Calculated properties

r²SCAN ΔSCF gives a pair made of substitutional La on the Ca site and a F interstitial in α-CaF2 (charge 0, atom: Ca with 9 F at 2.34 to 2.67 Å, 2.7 Å from the defect) (remark: such values missed their lab check, which had only other elements) a Ca 2p core-level binding energy shift from the defect-free crystal of 0.15 eV, an initial-state Ca 2p binding-energy shift with respect to the pristine crystal of 0.19 eV and a final-state contribution to the Ca 2p core-level shift relative to the perfect crystal of -0.04 eV.
HSE06 ΔSCF on r²SCAN geometries gives a pair made of substitutional Ca on the La site and substitutional Mg on the Al site in rhombohedral LaAlO3 (space group R-3c) (charge 0, atom: Ca with 10 O at 2.32 to 2.93 Å, part of the defect) (remark: such values missed their lab check, which had only other elements) a Ca 2p XPS chemical shift vs. Ca on the La site (q = -1) of -0.28 eV.